First-principles data

Compound  Symmetry  Case  Theory  Remark  Result
LaNi2In  Pmma  Mg_{In}, 1-in-8 replacement  AM05  doubtful: it includes the strain energy of another functional's geometry  energy of substitution 0.55 eV
BaRh2In  R-3m  (11-20) surface, 4.6 Å film  HSE06 hybrid DFT  -  calculated VBM–CBM gap 0.00 eV
MoNi2Si2  P4/mbm  V_{Si}^{×}, calculated in a cell of 30 atoms  r2SCAN meta-GGA  -  average outward movement of the atoms coordinating the defect site -0.008 angstrom; largest host-atom relaxation distance 0.195 angstrom
HfSbSe4  C2/m  freestanding sheet, 4 ML  r²SCAN+D3(BJ)  doubtful  E_vac − EF 5.76 eV
NdSF  P4/nmm  (100)-oriented surface, film 3.9 angstroms in thickness  DFT (PBEsol)  -  maximum spin magnetic moment on a single atom 2.941 μ_B
Al4Zr2C5  R-3m  Pt_{Al} (site 2 of 2), dopant: Pt, 6.25%  r2SCAN meta-GGA  -  lattice parameter a 3.348 angstrom; c-axis lattice parameter 41.00 angstrom; mean dopant-site bond length (CN = 4) 2.121 angstrom; relative change in mean atomic volume 0.331 %
Zr2Co2Ni  Immm  -  PET-OMat-S (machine-learned potential)  -  volume per atom 15.1 Å^3/atom
LaTiNO2  P1  As_{O} (site 6 of 8), dopant: As, 12.5%  HISS  doubtful  calculated largest energy gap near the Fermi level 1.021 eV
Ta4W3Mo4  C2/m  (110) surface, 13.3 Å film  HSE12s  doubtful: it includes the strain energy of another functional's geometry  γ_surf 3.41 J/m2
HfRh6Al5  Cmmm  -  DFT (PBEsol)  -  density of electronic states g(E) within roughly 0.4 eV on either side of the Fermi level 0.383 states/eV per atom
RaAgSF  P4/nmm  -  r2SCAN meta-GGA  -  harmonic mean of the directional hole effective masses 0.820 m₀
In2Ga2Al3Sb7  P1  -  GW (G0W0@r²SCAN)  -  calculated largest energy gap near the Fermi level 1.194 eV; calculated energy gap between occupied and unoccupied states 1.194 eV